DFT results

ωB97X-D3(BJ) predicts that gaseous Pd(allyl)(NH2) (name: (allyl)(amido)palladium) has a net atomic charge of palladium in the Hirshfeld scheme of 0.53 e, a Hirshfeld partial charge on the allyl moiety of -0.20 e and a q_Hirshfeld(NH2 ligand) of -0.33 e.
ωB97X-D3(BJ) predicts that gaseous PdOBr⁺ (triplet, cation of: bromooxopalladium) (remark: a ground state's spin is unsure) has a net atomic charge of palladium in the Hirshfeld scheme of 0.78 e, a net atomic charge of oxygen in the Hirshfeld scheme of -0.02 e, a net atomic charge of bromine in the Hirshfeld scheme of 0.24 e, an unpaired spin population on palladium from Hirshfeld analysis of 1.31, an unpaired spin population on oxygen from Hirshfeld analysis of 1.58 and an unpaired spin population on bromine from Hirshfeld analysis of -0.89.
ωB97X-D3(BJ) gives gaseous PdO2⁺ (doublet, cation of: palladium dioxide) a net atomic charge of palladium in the Hirshfeld scheme of 0.88 e, a lowest Hirshfeld partial charge on any O atom of 0.03 e, a highest Hirshfeld charge on any O atom of 0.09 e, an unpaired spin population on palladium from Hirshfeld analysis of 1.05, a least positive Hirshfeld spin population of any oxygen atom of -1.67 and a highest Hirshfeld-partitioned spin population at a single O center of 1.61.
ωB97X-D3(BJ) gives gaseous Pd(allyl)(OH)⁻ (doublet, anion of: (allyl)(hydroxo)palladium) a net atomic charge of palladium in the Hirshfeld scheme of 0.34 e, a Hirshfeld partial charge on the allyl moiety of -0.74 e, a Hirshfeld charge of the hydroxo ligand of -0.60 e, an unpaired spin population on palladium from Hirshfeld analysis of 0.58, a Hirshfeld spin population on the allyl ligand of 0.35 and a Hirshfeld spin density on the hydroxide ligand of 0.07.
ωB97X-D3(BJ) gives gaseous PdO(OH) (name: hydroxooxopalladium) a net atomic charge of palladium in the Hirshfeld scheme of 0.69 e, a Hirshfeld (stockholder) charge of the terminal O directly attached to the central Pd of -0.32 e, a Hirshfeld charge of the hydroxo ligand of -0.38 e, an unpaired spin population on palladium from Hirshfeld analysis of 1.55, an unpaired spin population on the terminal O of the central Pd from Hirshfeld analysis of 1.23 and a Hirshfeld spin density on the hydroxide ligand of 0.22.
ωB97X-D3(BJ) gives gaseous Pd(PF3)3⁺ (doublet, cation of: tris(trifluorophosphine)palladium) a net atomic charge of palladium in the Hirshfeld scheme of 0.43 e, a Hirshfeld charge on each trifluorophosphine ligand of 0.19 e, an unpaired spin population on palladium from Hirshfeld analysis of 0.64, a lowest Hirshfeld spin population on one trifluorophosphine ligand of 0.11 and a highest Hirshfeld spin population on one trifluorophosphine ligand of 0.15.
ωB97X-D3(BJ) predicts that gaseous Pd(allyl)(NH2)⁻ (doublet, anion of: (allyl)(amido)palladium) has a net atomic charge of palladium in the Hirshfeld scheme of 0.33 e, a Hirshfeld partial charge on the allyl moiety of -0.75 e, a q_Hirshfeld(NH2 ligand) of -0.58 e, an unpaired spin population on palladium from Hirshfeld analysis of 0.57, a Hirshfeld spin population on the allyl ligand of 0.33 and a Hirshfeld spin population ρ_s(amido) of 0.10.
ωB97X-D3(BJ) gives gaseous PdH2⁺ (doublet, rearranged, cation of: palladium dihydride) a net atomic charge of palladium in the Hirshfeld scheme of 0.86 e, a Hirshfeld partial charge on each hydrogen atom of 0.07 e, an unpaired spin population on palladium from Hirshfeld analysis of 0.94 and a Hirshfeld ρ_s per H atom of 0.03.
ωB97X-D3(BJ) gives gaseous PdOBr (name: bromooxopalladium) a net atomic charge of palladium in the Hirshfeld scheme of 0.68 e, a net atomic charge of oxygen in the Hirshfeld scheme of -0.25 e, a net atomic charge of bromine in the Hirshfeld scheme of -0.43 e, an unpaired spin population on palladium from Hirshfeld analysis of 1.50, an unpaired spin population on oxygen from Hirshfeld analysis of 1.32 and an unpaired spin population on bromine from Hirshfeld analysis of 0.17.
ωB97X-D3(BJ) predicts that gaseous Pd(CO) (name: carbonylpalladium) has a net atomic charge of palladium in the Hirshfeld scheme of 0.18 e and a net Hirshfeld charge on coordinated CO of -0.18 e.
ωB97X-D3(BJ) predicts that gaseous PdH⁻ (singlet, anion of: palladium monohydride) has a net atomic charge of palladium in the Hirshfeld scheme of -0.60 e and a net atomic charge of hydrogen in the Hirshfeld scheme of -0.40 e.
ωB97X-D3(BJ) predicts that gaseous Pd(OAc)⁻ (singlet, rearranged, anion of: (acetato)palladium) has a net atomic charge of palladium in the Hirshfeld scheme of -0.10 e.